DFT-PBEsol predicts that N at the grain boundary of a Σ7 (321)[-111] symmetric tilt bicrystal of bcc W (1.06 solute atoms per nm²) (remark: the same calculation in r2SCAN missed its lab check) has a segregation energy at the most stable site, relative to the most stable site in bulk W (negative = bound) of -2.25 eV.
DFT-r2SCAN gives O diffusion along the coincidence interface of W(110) with N-terminated TiN(111) (matched at 14:13 surface cells, rotated by 0.8°, TiN strained by 0.8% and -2.2%) (remark: this method missed its lab check; an idealized interface) a segregation energy from the W lattice interior, most stable bulk site as reference (negative = stable segregation) of -2.77 eV.